Simulation summary

A Ga-for-Pt substitution (Ga_Pt) in Pt1 S4 Ti1 (space group P-3m1) (1 out of 6) was studied in rVV10, where its substitution energy equals -0.13 eV.
Neutral Xe in an interstitial position (Xe_i) in S3 Zr2 (space group P-31c) (calculated in a cell of 40 atoms) was studied in DFT (r2SCAN), where its largest shift of a host atom equals 0.430 Å.
A (11-20) slab of Al1 Ba1 Sr1 Zn1 (space group R3m) (d_slab = 8.9 Å) was studied in HSE12, where its work function equals 2.81 eV.
Within DFT (r2SCAN), Pb7 S5 Se2 (space group C2/m) is found to have a lattice constant a of 7.387 Å, a lattice constant b of 4.266 Å and a lattice constant c of 24.50 Å.
Within DFT-PBEsol, RbCuF3 (rubidium copper trifluoride) (space group I4/mcm) is found to have a lowest optical phonon at the zone centre (negative if imaginary) of 95.72 cm⁻¹.
Within hybrid DFT (HSE06), a (100) slab of Au2 Ba1 Sb1 Sn1 (space group I-4m2) (d_slab = 9.4 Å) is found to have a theoretical band gap of 0.00 eV.
A (001) slab of Al2 O7 V2 (space group C2/c) (d_slab = 4.8 Å) was studied in DFT (r2SCAN), where its theoretical band gap equals 0.70 eV.
A (11-20) slab of Co1 Cu1 S2 (space group R-3m) (d_slab = 11.6 Å) was studied in DFT (r2SCAN), where its mean distance to the nearest neighbour equals 2.156 Å, its distance between the film's outermost nuclei equals 10.03 Å and its shortest distance between two atoms equals 2.127 Å.
Cd3 S2 Te2 Zn1 (space group P3m1) was studied in DFT-PBEsol, where its energy of formation equals -0.49 eV per atom.
Within WC, AlB2-type scandium diboride is found to have a density of states within about 0.4 eV of the Fermi level of 0.302 states/eV per atom.
Within HSE12s, a neutral Ag-on-Sn antisite (Ag_Sn) in Ag1 C2 Nb4 Sn1 (space group P-6m2) (calculated in a cell of 32 atoms) is found to have a density of states within about 0.4 eV of the Fermi level of 0.419 states/eV per atom.
A (110) slab of Al3 Au1 Y4 (space group P4/mmm) (d_slab = 12.6 Å) was studied in hybrid DFT (HSE06), where its density of states within about 0.2 eV of the Fermi level equals 0.421 states/eV per atom.
Be1 Te2 Zn1 (space group Pna2_1) was studied in DFT-PBEsol, where its energy of formation equals -0.37 eV per atom.
Within DFT-PBEsol, In1 Nd1 Pt1 (space group P-62m) is found to have a volume of 22.2 Å³ per atom.
A (110) slab of PbHfO3 (lead hafnate) (space group C2/m) (d_slab = 14.9 Å) was studied in DFT (r2SCAN), where its ionization potential equals 5.14 eV.
Within MVS, a Hg-for-Al substitution (Hg_Al) in D03 triiron aluminide (1 out of 8) is found to have a density of states within about 0.4 eV of the Fermi level of 0.738 states/eV per atom, a spin polarisation near the Fermi level of -56.61 %, a net spin moment of the cell of 62.81 μB and a largest spin moment on one atom of 2.775 μB.
A neutral vacancy on the O sublattice (V_O) (next to 2 Ti) in Ba3 O9 Sn1 Ti2 (space group Cmm2) (calculated in a cell of 30 atoms) was studied in r²SCAN+D3(BJ), where its net spin moment of the cell equals 2 μB and its largest spin moment on one atom equals 0.264 μB.
In2Ga4P3Sb3 (space group P3m1) was studied in r²SCAN+D3(BJ)+SOC, where its theoretical gap between filled and empty levels equals 0.000 eV.
Within DFT (r2SCAN), a Mg-for-Ag substitution (Mg_Ag) in Ag1 Pd5 Si1 (space group P4/mmm) (1 out of 4) is found to have a density of states within about 0.4 eV of the Fermi level of 0.466 states/eV per atom.
Bi1 Pt16 Sb1 (space group C2/m) was studied in DFT (r2SCAN), where its volume equals 16.1 Å³ per atom.
A Si-for-Ge substitution (Si_Ge) (next to 6 Co and 3 Ti) in Co1 Ge1 Ti1 (space group P31m) (1 out of 9) was studied in hybrid DFT (HSE06), where its density of states within about 0.4 eV of the Fermi level equals 0.315 states/eV per atom, its spin polarisation near the Fermi level equals -23.64 %, its net spin moment of the cell equals 10.59 μB and its largest spin moment on one atom equals 1.698 μB.
Within DFT-PBEsol, a neutral vacancy on the O sublattice (V_O) (next to 2 Ga and 1 W) in Ga2 Mn1 O8 W1 (space group Cmmm) (24 atoms per supercell, pure elements as reference) is found to have a defect formation energy of 4.17 eV.
Within AM05, La6PSb5 (space group C2/m) is found to have a density of states within about 0.4 eV of the Fermi level of 0.221 states/eV per atom.
Be substituting for Pd in Pd3In (space group Pm-3m) (1 in 24) was studied in DFT (LDA) (remark: doubtful: it includes the strain energy of another functional's geometry), where its substitution energy equals -0.29 eV.
I2 Mg2 Se1 (space group P-3m1) was studied in HISS+SOC, where its theoretical smallest direct gap equals 4.010 eV.
Within hybrid DFT (HSE06), a neutral native Ba interstitial (Ba_i) in Ba1 La2 O4 (space group Cmcm) (calculated in a cell of 28 atoms) is found to have a theoretical widest gap near the Fermi level of 3.215 eV and a theoretical gap between filled and empty levels of 0.000 eV.
A Lu-for-Zr substitution (Lu_Zr) in C5 Ti3 W1 Zr1 (space group R3m) (1 out of 4) was studied in r²SCAN+rVV10, where its density of states within about 0.4 eV of the Fermi level equals 0.227 states/eV per atom.
A Ge-for-In substitution (Ge_In) in Hf1 In2 (space group P4/mmm) (1 out of 16) was studied in DFT (r2SCAN), where its lattice constant a equals 3.111 Å, its lattice constant c equals 7.206 Å, its mean distance from the doped site to its 9 nearest neighbours equals 3.001 Å and its change in volume per atom equals -1.022 %.
Br3 Rh1 Te6 (space group R-3c) was studied in HSE06+D3(BJ), where its theoretical widest gap near the Fermi level equals 1.696 eV and its theoretical gap between filled and empty levels equals 1.696 eV.
Within r²SCAN+rVV10, Mo2 S10 Sn2 W1 (space group P1) is found to have a lattice constant a of 5.675 Å, a lattice constant b of 6.440 Å and a lattice constant c of 9.159 Å.
A neutral Pd-on-La antisite (Pd_La) in La1 Pd7 (space group Fm-3m) (calculated in a cell of 32 atoms) was studied in r²SCAN+SOC (remark: doubtful), where its density of states within about 0.4 eV of the Fermi level equals 1.220 states/eV per atom.
Within DFT-PBEsol, a neutral Ga-on-Y antisite (Ga_Y) in Ga4 Ir1 Ni3 Y2 (space group P-4m2) (calculated in a cell of 30 atoms) is found to have a density of states within about 0.4 eV of the Fermi level of 0.527 states/eV per atom.